{"formula": "Mg2RhZn3", "sg": "R-3m", "xc": "r2SCAN", "shear modulus μ [GPa]": 55.1, "Young's modulus E [GPa]": 140, "Poisson ratio": 0.27, "theoretical density [g/cm³]": 6.15, "bulk modulus [GPa]": 101, "A^U": 0.29}
{"formula": "Au2BiP2", "sg": "Cmcm", "xc": "r2SCAN", "(ρλ)_max (worst transport axis) [×10⁻¹⁶ Ω m²]": 19.9}